InGa$_2$Al$_2$P$_2$As$_3$ [Pm]
functional: r²SCAN
remark: doubtful: it includes the strain energy of another functional's geometry
heat of formation: -0.5 eV per atom

K2PbPCl [Cmmm, #65]
functional: SCAN
remark: doubtful: it includes the strain energy of another functional's geometry
heat of formation: -0.8 eV per atom